r²SCAN+SOC predicts that La8As3P3N in R-3m has a density of states N(E) averaged over approximately E_F ± 0.4 eV of 0.546 states/eV per atom.
r2SCAN gives a substitutional Cu impurity at the Pt site (Cu_Pt) in Zr2PtSi2 in No. 127 (1 in 6) a density of states N(E) averaged over approximately E_F ± 0.4 eV of 0.400 states/eV per atom.
HISS predicts that Sc15TaPt4Pd8Zn4 in No. 160 has a density of states N(E) averaged over approximately E_F ± 0.4 eV of 0.491 states/eV per atom.
SOGGA predicts that a substitutional N impurity at the C site (N_C) (site 3 of 3) in TaNbW2C3 in No. 160 (1 in 12) has a density of states N(E) averaged over approximately E_F ± 0.4 eV of 0.456 states/eV per atom.
PBEsol gives a substitutional Ge impurity at the In site (Ge_In) in InSn3 in No. 139 (1 in 8) (remark: doubtful) a density of states N(E) averaged over approximately E_F ± 0.4 eV of 0.477 states/eV per atom.
LDA predicts that a neutral interstitial H atom (H_i) in V3AlC2 in No. 194 (48-atom cell) has a density of states N(E) averaged over approximately E_F ± 0.4 eV of 0.528 states/eV per atom.
BEEF-vdW predicts that a neutral missing S atom (V_S) in Y8PSe4S3 in No. 166 (32-atom cell) has a density of states N(E) averaged over approximately E_F ± 0.4 eV of 0.439 states/eV per atom.
HSE06 predicts that Ta substituting for V in VMo7 in P4/mmm (1 in 4) has a density of states N(E) averaged over approximately E_F ± 0.4 eV of 0.402 states/eV per atom.
LDA predicts that WPt14Pd in No. 123 has a density of states N(E) averaged over approximately E_F ± 0.4 eV of 1.231 states/eV per atom.
rev-vdW-DF2 gives a substitutional Sb impurity at the Sn site (Sb_Sn) in Cu3Au-type Pt3Sn (1 in 8) a density of states N(E) averaged over approximately E_F ± 0.4 eV of 0.383 states/eV per atom.
r2SCAN gives a substitutional Li impurity at the Ag site (Li_Ag) in Nb6PtAg in No. 200 (1 in 4) a density of states N(E) averaged over approximately E_F ± 0.4 eV of 0.976 states/eV per atom.
PBEsol gives a neutral missing Ga atom (V_Ga) (next to 2 N) in Ga4Al4N5As3 in No. 8 (32-atom cell) a density of states N(E) averaged over approximately E_F ± 0.4 eV of 0.146 states/eV per atom.
r²SCAN+SOC predicts that a substitutional Ba impurity at the La site (Ba_La) in LaAuBi2 in No. 129 (1 in 8) has a density of states N(E) averaged over approximately E_F ± 0.4 eV of 0.375 states/eV per atom.
HSE06 gives CaNiAsN in P4/nmm a density of states N(E) averaged over approximately E_F ± 0.4 eV of 0.294 states/eV per atom.
PBEsol predicts that CoPt9Cu2 in No. 123 has a density of states N(E) averaged over approximately E_F ± 0.4 eV of 1.019 states/eV per atom, a spin polarization around the Fermi energy of -20.05 % and a largest local spin magnetic moment μ_spin of 1.981 μB.
r²SCAN+SOC predicts that a neutral interstitial C atom (C_i) in TaPd6Te in No. 123 (32-atom cell) has a density of states N(E) averaged over approximately E_F ± 0.4 eV of 0.448 states/eV per atom.
r2SCAN predicts that W substituting for Nb in YNb2Al4 in I4/mmm (1 in 8) has a density of states N(E) averaged over approximately E_F ± 0.4 eV of 0.472 states/eV per atom.
r2SCAN predicts that Pb substituting for Al in Fe2AlB2 in P4/mbm (1 in 6) has a density of states N(E) averaged over approximately E_F ± 0.4 eV of 0.205 states/eV per atom, a spin polarization around the Fermi energy of 4.47 %, a total magnetization of the cell of 18.56 μB and a largest local spin magnetic moment μ_spin of 1.667 μB.
r2SCAN predicts that a neutral Si-on-Mo antisite (Si_Mo) in VW2MoSi8 in No. 123 (48-atom cell) has a density of states N(E) averaged over approximately E_F ± 0.4 eV of 0.244 states/eV per atom.
GAM gives Al substituting for Ga in AuGa in Pnma (1 in 16) a density of states N(E) averaged over approximately E_F ± 0.4 eV of 0.273 states/eV per atom.
LDA predicts that a neutral missing W atom (V_W) in ZrW2MoS8 in No. 8 (24-atom cell) (remark: doubtful: the average over energy may be far from the value at the Fermi level itself, and can even change the other way) has a density of states N(E) averaged over approximately E_F ± 0.4 eV of 0.467 states/eV per atom.
HSE06 gives a substitutional Ga impurity at the Sn site (Ga_Sn) (site 2 of 2) in TaSn2PtSe8 in No. 156 (25% Ga) a density of states N(E) averaged over approximately E_F ± 0.4 eV of 0.266 states/eV per atom.
N12 gives a substitutional Ge impurity at the Si site (Ge_Si) in La2InSi2 in No. 127 (1 in 12) a density of states N(E) averaged over approximately E_F ± 0.4 eV of 0.519 states/eV per atom.
r2SCAN gives a substitutional C impurity at the N site (C_N) (site 3 of 3) in Hf3ZrN3 in No. 160 (1 in 12) a density of states N(E) averaged over approximately E_F ± 0.4 eV of 0.422 states/eV per atom.